DFT results

With DFT-r2SCAN, we obtain for InCuIrZr [F-43m] an a of 6.471 Å, a density of 11.32 g/cc and an average distance from each atom to its closest neighbor of 2.802 Å.